Calculated properties

Crystal & Space group & Functional & ⟨d⟩ from the Se site to its 4 NNs [Å] \\
\hline
CdMnSe2 & Cm & r²SCAN & 2.600 \\
HAlSeO$_5$ & C2/c & HSE06 & 1.631 \\